DFT results

compound	symmetry	system	functional	remark	result
wurtz-stannite MgCu₂SiS₄	-	phosphorus incorporated on the silicon sublattice	r2SCAN with HSE06 band edges	-	transition level above valence band (+1/0) 1.70 eV; transition level below conduction band (+1/0) 1.36 eV; transition level above valence band (0/-1) 1.74 eV; transition level below conduction band (0/-1) 1.33 eV; transition level above valence band (-1/-2) 2.98 eV; transition level below conduction band (-1/-2) 0.09 eV
monoclinic zirconium dioxide	-	gallium–hafnium defect pair (Ga_Zr–Hf_Zr)	HSE06	the host may rearrange around Ga_Zr–Hf_Zr(+1); the host may rearrange around Ga_Zr–Hf_Zr(+2)	transition level above valence band (+2/+1) 0.26 eV; transition level below conduction band (+2/+1) 4.95 eV
Al₂SbAs	I-42d	interstitial arsenic	r2SCAN+rVV10 with HSE06 band edges	-	transition level above valence band (+2/+1) 0.12 eV; transition level below conduction band (+2/+1) 1.71 eV; transition level above valence band (0/-1) 0.83 eV; transition level below conduction band (0/-1) 1.00 eV
chalcopyrite-type ZGP	-	phosphorus-on-zinc antisite defect	r2SCAN with HSE06 band edges	-	unpaired electrons (charge +3) 0.00; unpaired electrons (charge +2) 1; unpaired electrons (charge +1) 0.00; unpaired electrons (charge 0) 1; unpaired electrons (charge -1) 0.00